Calculated properties

| crystal | symmetry | system | functional | remark | result |
|---|---|---|---|---|---|
| LaIrGe2 | - | (001) film, about 9 Å thick, with Pt for the outermost Ir | optB86b-vdW | - | work function 4.1 eV |
| Cs2MoOF5 | I4mm | (100) face, 6.4 Å film | DFT-HSE06 | - | ionization energy 5.8 eV |
| BeZn5S3Se3 | Cm | neutral S vacancy (site 2 of 3), 36-atom cell, from the pure elements | DFT-PBEsol | doubtful: it relaxed to a cell whose proportions differ from the given one's by over 8% | formation energy 3.6 eV |
| silver trifluoride | Pnma | - | WC | - | density of states within about 0.4 eV of the Fermi level 0.320 states/eV per atom |
| B4PAsSb2 | R3m | - | PET-MAD-S 1.6 (machine-learned potential) | without LO-TO splitting | highest zone-center phonon 773 cm⁻¹ |
| V5RuGe2 | P-4m2 | Cu-for-Ru substitution (Cu_Ru), 1 in 4 | OFR2 | - | density of states within about 0.4 eV of the Fermi level 0.693 states/eV per atom |
| TiAu2 | I4/mmm | (101) face, 15.8 Å film | DFT-PBEsol | - | magnetic moment 0.1 μB per atom |
| Ru2NiAl2 | I4mm | neutral Al-on-Ru antisite (next to 8 Al, 1 Ni and 5 Ru), 25-atom cell, from the pure elements | DFT (LDA) | doubtful: it includes the strain energy of another functional's geometry | formation energy 0.2 eV |